Calculated properties

Within r²SCAN, Nb6Ni8Sn9 (F-43m) is found to have a magnetization M of 0.00 μ_B/atom.
Within r2SCAN+rVV10, K3Ir9In3Sn8 (R-3m, no. 166) is found to have a mass per unit volume of 9.59 g cm⁻³, an energy relative to the most stable decomposition products of 82 meV atom⁻¹, a cohesive energy E_c of 4.84 eV/atom and a total density of states (TDOS) at E_F of 0.63 per eV per atom.
Fe9Zn (Cmmm, no. 65) was studied in r²SCAN, where its shear modulus G equals 63 GPa and its Young's modulus equals 167 GPa.
ordered CoSb1.5As0.5 (P-1, no. 2) was studied in r²SCAN, where its shear modulus G equals 80 GPa and its Young's modulus equals 194 GPa.